DFT results

Within DFT (PBEsol), GaAlN2 (P3m1) is found to have a formation enthalpy of -1.0 eV per atom.
Within PET-OMAD-S+D3(BJ) (machine-learned potential), AlAs6Ga2In3 (P-4m2, #115) is found to have a formation enthalpy of -0.2 eV per atom.
Within DFT (PBE), CuGeMg2O4 (Cm, #8) is found to have a formation enthalpy of -1.7 eV per atom.
AuMn2O4Ti (Pmmm, #47) was studied in DFT (PBE) (remark: doubtful: it includes the strain energy of another functional's geometry), where its formation enthalpy equals -1.3 eV per atom.